Computed values

compound	space group	system	functional	remark	result
Mo2CrRuN4	P3m1	P3m1 order with 9% unlike pairs	HSE06 hybrid DFT	-	density of states within about 0.4 eV of the Fermi level 0.453 states/eV per atom
ordered In₀.₂₅Al₀.₇₅P₀.₂₅As₀.₇₅	P3m1, trigonal	-	ωB97X	-	calculated smallest direct gap 6.059 eV
ScIn6GaN8	P3m1	-	mBEEF	-	calculated smallest direct gap 0.579 eV
HgBe₄S₅	I-4, tetragonal	-	HSE06 hybrid DFT	-	calculated smallest direct gap 4.255 eV; median energy of the optical transitions 8.041 eV
FeV2S6	C2/m	+1% uniaxial strain along [010]	PBEsol+DMFT	-	largest lasting moment of a d shell in the paramagnet 0.245 μB; largest instantaneous moment of a d shell 1.762 μB; mass enhancement of the quasiparticles 1.206
KAuS₂O₈	P-1, triclinic	-	MACE-MPA-0 (machine-learned potential)	-	shear modulus (Hill average) 7.27 GPa; Young's modulus (Hill average) 18.63 GPa; Poisson's ratio (Hill average) 0.280; longitudinal speed of sound in a polycrystal 2.545 km/s; transverse speed of sound in a polycrystal 1.406 km/s; elastic Debye temperature 184.7 K
SrCd₂As₂	P-3m1, trigonal	+0.8% uniaxial deformation along [0001]	TPSS	-	volume 26.3 Å³/atom
ordered HfFeIrIn₀.₅Ga₀.₅	P-4m2, tetragonal	-	PET-OMat-S (machine-learned potential)	-	energy of formation -0.47 eV/atom
ordered Pb₃Si₀.₅Ge₀.₅O	P4/mmm, tetragonal	-	BEEF-vdW	-	volume 25.9 Å³/atom
MnRhGa	Pnma, orthorhombic	-	DFT (PBEsol)	not the ground state	density 9.494 g/cm³; mean distance to the nearest neighbour 2.515 Å; lattice constant a 5.122 Å; lattice constant b 4.090 Å; lattice constant c 7.600 Å; mean distance from the Mn site to its 16 nearest neighbours 2.914 Å
Sc₆Cu₂Ga₃Sn	I4mm, tetragonal	-	DFT (PBEsol)	-	volume 18.3 Å³/atom
MoIr2	P6/mmm	-	r2SCAN meta-GGA	-	density 17.84 g/cm³; mean distance to the nearest neighbour 2.584 Å; lattice constant a 4.353 Å; lattice constant c 2.725 Å; mean distance from the Ir site to its 11 nearest neighbours 2.740 Å
Co7In	Fm-3m	-	MACE-MPA-0 (machine-learned potential)	-	shear modulus (Hill average) 79.27 GPa; Young's modulus (Hill average) 207.5 GPa; elastic constant C11 240.3 GPa; elastic constant C12 150.8 GPa; elastic constant C44 116.2 GPa; Poisson's ratio (Hill average) 0.309
Hf₄SnS₉Se	P3m1, trigonal	-	HSE06+D3	-	calculated band gap 1.23 eV
ordered Sn₀.₀₆₂₅Ge₀.₈₇₅Si₀.₀₆₂₅	P3m1, trigonal	-	DFT (PBEsol)	-	volume 23.4 Å³/atom
Ge6SnSSe6	R3m	-	DFT (PBEsol)	doubtful: it relaxed to a cell whose proportions differ from the given one's by over 8%	elastic constant C44 36.12 GPa; Poisson's ratio (Hill average) 0.247; longitudinal speed of sound in a polycrystal 3.931 km/s; transverse speed of sound in a polycrystal 2.279 km/s; elastic Debye temperature 268.3 K